Calculated properties

[DFT-r2SCAN] Al₂As₅Ga₄P in #25: ΔEf = -0.5 eV atom⁻¹
[DFT-r2SCAN] AlO₄W in #65, (001)-plane biaxial strain: -2%: maximum first-shell bond length around aluminum = 1.886 Å, perpendicular strain ε⊥ along the (001) normal = 1.482 %
[TASK] AsCdGaS in #160: harmonic average of the effective mass of holes over crystal directions = 0.194 m0
[DFT-HSE06] Cu₂FePt in #123: volume per atom = 13 Å^3/atom